{"compound": "Ti4CoNi3", "space_group": "P-1", "system": "P-1 order with 38% unlike pairs", "method": "r²SCAN", "mass density [g cm⁻³]": 6.624, "mean NN distance [angstrom]": 2.491, "a-axis length [angstrom]": 5.733, "unit cell dimension b [angstrom]": 6.240, "c-axis lattice parameter [angstrom]": 6.242}
{"compound": "Rb2PbTe2", "space_group": "Ibam", "system": "+1.5% biaxial strain in the (001) plane, other dimensions held", "method": "HSE", "mean NN distance [angstrom]": 3.389, "min. Te–1NN distance [angstrom]": 3.161, "d_max from Te to its first coordination shell [angstrom]": 3.161}